First-principles data

a TiN(100)/Rb2Te(111) junction, fit 2 was studied in r²SCAN+rVV10, where its shortest distance across equals 3.01 Å and its interface dipole equals 1.50 eV.